First-principles data

Formula, Symmetry, Case, Functional, Remark, Result
BAl3SbAs3, P3m1, -, DFT-PBEsol, -, lowest q = 0 optical phonon frequency ν_opt (minus sign if imaginary) 44.78 1/cm
Cu9Sn2Rh, Immm, -, AM05, -, formation energy from the elements 0.0 eV/atom
Cs2PdH3Cl, Amm2, -, LC-ωPBE, -, calculated bandgap 8.5 eV
LaY3Pd4O10, Pm, +2.4% biaxial strain in the (001) plane, PET-MAD-S 1.6 (machine-learned potential), -, E_strained − E_unstrained 9.729 meV per atom; average in-plane stress (σxx + σyy)/2 (tensile > 0) 4.721 GPa
Ba2HFI2, P-4m2, -, DFT-PBEsol, doubtful, hole effective mass (harmonic mean over directions) 1.994 m_e
CdBe2STe2, C222, -, DFT (r2SCAN), -, formation energy from the elements -0.3 eV/atom
YInCu2O4, P-6m2, 2 + 2 superlattice, DFT-PBEsol, -, me* 0.59 m_e
BeZn3TeS3, R3m, -, DFT (r2SCAN), -, formation energy from the elements -0.8 eV/atom